DFT results

crystal; space group; case; theory; remark; formation energy [eV]
α-diplatinum silicide; -; neutral platinum-on-silicon antisite defect, platinum-rich, 24 atoms/cell; PET-OMat-S (machine-learned potential); -; 0.96
Mo2SSe3; P3m1, trigonal; neutral vacant selenium site (site 1 of 3), 24-atom supercell, referenced to the pure elements; PBE+D3(BJ); -; 3.08
C38-type manganese aluminum germanide; -; neutral vacant germanium site, 24-atom supercell, referenced to the pure elements; PBEsol; -; 2.34
TaSi3C2Ge2; Pm, monoclinic; neutral silicon-on-germanium antisite defect (2-fold site), 32-atom supercell, referenced to the pure elements; PET-OMAD-S (machine-learned potential); -; 0.11
MoIr; R-3m; neutral Ir vacancy, 32-atom cell, Ir-rich; SevenNet-0 (machine-learned potential); -; 3.10
CdI2-type iron(II) iodide; -; neutral iron self-interstitial, iodine-rich, 24 atoms/cell; r²SCAN+rVV10; doubtful: it includes the strain energy of another functional's geometry; 2.40
GeSi2N4; I-42d; neutral N vacancy, 28-atom cell, from the pure elements; PET-OMat-S (machine-learned potential); -; 3.66
K3NbO8; I-42m, tetragonal; neutral vacant oxygen site (5-fold site), 24-atom supercell, referenced to the pure elements; PBEsol; -; 0.00
HfSSe; -; neutral vacant hafnium site in a sheet, 36-atom supercell, referenced to the pure elements; PBEsol; doubtful: it includes the strain energy of another functional's geometry; 7.60
Na6Cl5Br; C2/m; neutral Br-on-Cl antisite (site 1 of 3), 36-atom cell, from the pure elements; PBEsol; -; 0.39
SnSi5C6; P3m1, trigonal; neutral vacant carbon site (site 5 of 6), 48-atom supercell, referenced to the pure elements; PET-OMAD-S+D3(BJ) (machine-learned potential); -; 3.33
LuCu5; I-4m2, tetragonal; neutral vacant copper site (16-fold site), -2% biaxial (001) strain, 24-atom supercell, Cu-rich conditions; BLYP; doubtful: it includes the strain energy of another functional's geometry; 0.99
In4Ga3AlN8; P-4, tetragonal; neutral vacant nitrogen site (next to 1 Al, 2 Ga and 1 In), 32-atom supercell, referenced to the pure elements; RPBE; doubtful: it includes the strain energy of another functional's geometry; 2.43
hexagonal GST; P-3m1, trigonal; neutral tellurium-on-antimony antisite defect, 36-atom supercell, referenced to the pure elements; rev-vdW-DF2; -; 0.92
Mo2GaC MAX phase; P63/mmc; neutral Mo vacancy, 32-atom cell, from the pure elements; SevenNet-l3i5 (machine-learned potential); -; 1.24
PbSb2O3S3; Cm; neutral Pb-on-Sb antisite, 27-atom cell, from the pure elements; r²SCAN+rVV10; doubtful: it includes the strain energy of another functional's geometry; 2.19